DFT results

crystal, symmetry, theory, heat capacity per unit mass at constant volume and 298 K [kJ/(kg K)]
Y2Te4O11, "C2/c, no. 15", r2SCAN, 0.386
sodium persulfate (Na2S2O8), "P-1, no. 2", r2SCAN, 0.841
GaSnON, "Pca2_1, no. 29", r2SCAN+rVV10, 0.353
Na2Gd2MgSi4O12F2, "P2_1/c, no. 14", r2SCAN, 0.553